| compound | symmetry | case | theory | remark | result |
|---|---|---|---|---|---|
| near-interface Si vacancy, HfO<sub>2</sub>/SiO<sub>2</sub> on (001) Si<sub>0.75</sub>Ge<sub>0.25</sub> strained to the Si lattice | - | 1.6 Å into the Si0.75Ge0.25 from interface 4, the lower (001) face of Si0.75Ge0.25 against SiO2, at a site bonded to 4 Si | HSE | one site in one model; this method missed its lab check | one third of the trace of the 29Si hyperfine tensor A, atom with the most spin, charge state -1 -515.2 MHz |
| ZrSiO<sub>4</sub> | I4<sub>1</sub>/amd | F<sub>O</sub>-V<sub>Si</sub> pair, charge -3, atom: F with 2 Zr at 2.04 to 2.23 Å and 2 O at 2.41 to 2.59 Å, part of the defect | r2SCAN ΔSCF | such values missed their lab check, which had only other elements | F 1s core-level binding energy shift relative to substitutional F on the O site in charge state +1 -4.39 eV; F 1s initial-state CLS vs. F_O (q = +1) -3.88 eV; final-state component of the F 1s CLS (vs. F_O with q = +1) -0.51 eV |
| monoclinic HfO<sub>2</sub> | - | Ca<sub>Hf</sub>-Nb<sub>Hf</sub> pair, charge 0, spin 1/2, about C1 symmetry, nucleus: O with 3 Hf at 2.04 to 2.16 Å, 2.61 Å from the atom with the most spin | PBEsol on HSE06 geometries | this charge is never the stable one | a<sub>iso</sub>(¹⁷O) -9.49 MHz; uniaxial hyperfine constant b of the oxygen-17 nucleus (A∥ = a + 2b) -20.8 MHz; eQV_zz/h at the ¹⁷O nucleus -2.04 MHz; Voronoi spin population of the atom 0.134 electrons |
| clean (11-20) face of InN | - | reaction InCH3(g) → InCH3* (adsorption of a growth species), 1.40 nm² cell | ωB97M-V//r2SCAN+rVV10 | not checked against measurements | E<sub>ad</sub> (< 0 for a bound adsorbate) -2.40 eV |
| the aqueous cleavage of the Si-H bond of Si-H on the dimer of a nine-atom cage cut from Si(100) and capped with H (a cluster model of silicon) by acid hydrolysis with H3O⁺ | - | 3 further explicit waters, etchant at 1 mol/L, direct path with no adduct | LC-ωPBE-D3(BJ)/SMD//B3LYP-D4 | this method missed its lab check; probably too high, as the hydronium must stay beside the bond | Δ‡G at 25 °C (greatest increase from the reactants or any preceding local minimum) 178.4 kJ mol⁻¹; log10 of the pseudo-first-order Eyring rate constant per bond in s⁻¹ at 25 °C and 1 mol/L etchant -18.5 |
| the aqueous equilibrium [Ce(H2O)8]³⁺ + C2H4NO2⁻ ⇌ [Ce(C2H4NO2)(H2O)6]²⁺ + 2 H2O | - | ligand, in any protonation state: acetohydroxamate | ωB97M-V/SMD//B3LYP-D4 with 12 explicit outer waters | this method missed its lab check; the method's mean absolute error on like measurements is 2.5 log units | binding constant expressed as log10 K at 25 °C 6.9; Δ<sub>r</sub>G° at 25 °C -39.5 kJ mol⁻¹ |
| unfunctionalized NiAl(110) | - | ordered monolayer of the thiol C11H24S (R-SH → RS* + ½ H2, R = undecyl), 4.33 molecules per nm², 1 per cell | BEEF-vdW on rev-vdW-DF2 geometries | not checked against measurements | SAM formation energy per molecule vs the unfunctionalized surface and gas-phase precursor (negative if exothermic) -1.39 eV; work function of the bare surface 4.93 eV |
| α-cristobalite SiO<sub>2</sub>(101) with a single-silanol surface concentration of 4.9 × 10¹⁴ cm⁻² | - | reaction Mg-O-H* + SiMe3(NMe2) → Mg-O-SiMe3* + HNMe2 (next cycle's ligand exchange; following O-H* + MgCp2 → O-Mg(C5H5)* + CpH and then O-Mg(C5H5)* + H2O → O-Mg(OH)* + CpH; the grafted Mg is bonded to two O and one OH of the surface), 1.63 nm² cell | rev-vdW-DF2//r2SCAN+rVV10 | r2SCAN+rVV10 missed its lab check on barriers; a higher saddle may lie on the way; other bonds change too; the reference surface relaxed to a lower form; the saddle covers only part of the step; the starting fragment isn't quite the equation's | E<sub>a</sub>,rev (from adsorbed products) 1.21 eV; overall kinetic barrier (largest E<sub>later</sub> − E<sub>earlier</sub> over all pairs of states, counting desorption) 0.95 eV |